When Co4S5 (I-4) (transition: Néel) is calculated with PBE linear response, the Curie-Weiss temperature from linear response is -287 K.